## Cd₄Hg₂Se₅Te (No. 156), neutral Hg monovacancy (V_Hg) (site 1 of 2), 48-atom cell, from the pure elements
MACE-MPA-0+D3(BJ) (machine-learned potential) results
formation energy: 0.9 eV

## Fe₂Pt₅Pd₅ (No. 12), neutral Pt-on-Pd antisite defect (Pt_Pd) (next to 2 Fe, 5 Pd and 5 Pt), 36-atom cell, from the pure elements
r²SCAN results
formation energy: -0.1 eV

## Zr₂Ti₆Si₇Ge (No. 8), neutral Si monovacancy (V_Si) (site 1 of 5), 32-atom cell, from the pure elements
DFT-LDA results
remark: doubtful: it includes the strain energy of another functional's geometry
formation energy: 3.0 eV

## Ir₃Cu₂ (No. 166)
BEEF-vdW results
calculated energy band gap: 0.0 eV

## MgIr₄NiGa₂ (No. 123), neutral Ir-on-Ni antisite defect (Ir_Ni), 32-atom cell, from the pure elements
r²SCAN results
formation energy: 1.4 eV

## In3Ga2AlP4Sb2 (Cm)
PET-MAD-S 1.6 (machine-learned potential) results
ΔH_f: -0.3 eV/atom

## BaTiAs₂O₈ (No. 147), N dopant on an O site (N_O) (4-fold site), 1 in 24
r2SCAN+rVV10 results
M_tot per cell: 1 μ_B
largest local magnetic moment (spin contribution): 0.644 μ_B

## Hg₂SSe (No. 122)
GGA-PBEsol results
calculated HOMO-LUMO energy gap ΔE_HL: 0.019 eV

## Mg₂BN₂Br, thin (010)-oriented layer, about 10 Å thick, with Al for the outermost B
HISS results
electron affinity χ: 2.6 eV

## NaPSe₃ (No. 2)
GGA-PBEsol results
a-axis length: 6.626 Å
b lattice parameter: 6.712 Å
lattice constant c: 7.208 Å

## Ti3FeS6 (P-31c), neutral Fe interstitial, 40-atom cell, from the pure elements
MACE-MPA-0 (machine-learned potential) results
formation energy: 0.4 eV

## Sn₄SeTe₃(010) slab (No. 13), 8.8 Å film
optB88-vdW results
remark: doubtful: it includes the strain energy of another functional's geometry
surface formation energy: 0.4 J/m²

## CsRbAuP(110) slab (No. 40), 12.2 Å film
r²SCAN results
surface formation energy: 0.5 J/m²

## BaPtTe (P63/mmc), (11-20) surface, 4.6 Å film
HSE12 results
calculated minimum direct energy gap: 0.866 eV

## Ag3Pd3InSb (Imm2)
optB86b-vdW results
remark: doubtful: it includes the strain energy of another functional's geometry
ΔH_f: -0.2 eV/atom

## FePd₂Cu, thin (100)-oriented layer, about 8 Å thick ({110} on the underlying tetragonal axes), with Ni for the outermost Cu
HSE results
calculated energy band gap: 0.0 eV